DFT results

Compound & System & Method & Remark & Result \\
\hline
the reaction CC(C)NH2* → CCNH2* + C* on Co(0001) & - & RPBE//rev-vdW-DF2 & - & activation barrier relative to the adsorbed reactant 1.22 eV \\
H$_{3}$O⁺-assisted Si–O bond scission by aqueous HF in the Si(OH)$_{3}$–OB(OH)$_{2}$ cluster model of borosilicate glass & associative mechanism, 3 additional explicit waters, preformed etchant complex at 1 mol/L & ωB97M-V/SMD//B3LYP-D4 & this method missed its lab check & Gibbs energy of activation at 25 °C taken as the largest increase from the reactants or any preceding minimum 57.1 kJ/mol; log10(k$_{Eyring}$/s⁻¹) per bond at 25 °C with 1 mol/L pre-associated etchant 2.8 \\
pair of neutral Ca and In atoms in vacuum & lowest-lying state found, classical elastic scattering, repulsive part of the interaction, vs. relative kinetic energy & scalar-relativistic ωB97M-V & not checked against measurements & momentum transfer cross-section σ$_{mt}$ at a collision energy of 100 eV 4.58 Å²; momentum transfer cross-section σ$_{mt}$ at a collision energy of 300 eV 2.67 Å²; momentum transfer cross-section σ$_{mt}$ at a collision energy of 1000 eV 1.40 Å²; momentum transfer cross-section σ$_{mt}$ at a collision energy of 3000 eV 0.700 Å² \\
H-terminated Si$_{0.5}$Ge$_{0.5}$(100)-(2×1) with one H per dimer atom & etch step (*Si)GeH3 → *SiH + GeH2(g) (GeH2 leaving; once the site has reacted with 2 H2), Ge site with initial bond lengths Ge–H 1.53, 1.53, 1.54 Å and Ge–Si 2.39 Å, 1.53 and 2.39 Å bonds cleaved, 1.22 nm² cell & HSE06-D3(BJ)//r2SCAN+rVV10 with a ωB97M-V cluster correction & r2SCAN+rVV10 missed its lab check on desorption; may include the relief of strain in an etched pit; one random arrangement of the alloy & ΔE$_{r}$ (final state: separated products) 1.90 eV \\